{"compound": "NPSc2", "space_group": "P4/mmm", "method": "MACE-MPA-0 (machine-learned potential)", "mean atomic volume [Å^3/atom]": 15.4}